[ωB97M-V//ωB97X-D3(BJ)] the gas-phase dissociative electron attachment e⁻ + TiCl2(NH2) → TiCl(NH2) + Cl⁻ (remark: not checked against measurements): thermochemical threshold energy at 0 K = 1.19 eV
[B2GP-PLYP-D3(BJ)//ωB97X-D3(BJ)] dissociative (e,2e) ionization of gas-phase Hf(NCO)₃ to NCO⁺ and neutral Hf(NCO)₂ (remark: not checked against measurements): thermochemical threshold energy at 0 K = 17.16 eV